DFT results

MgHgCd₂S₄ (space group I4̄2m) by G0W0 from HSE06 -> lowest direct HSE06+G0W0 bandgap 2.75 eV, excess of the smallest direct quasiparticle bandgap over the fundamental one in one-shot GW from HSE06 0.00 eV
scheelite SrWO4 (space group I41/a) by G0W0 from HSE06 -> lowest direct HSE06+G0W0 bandgap 7.40 eV, excess of the smallest direct quasiparticle bandgap over the fundamental one in one-shot GW from HSE06 0.00 eV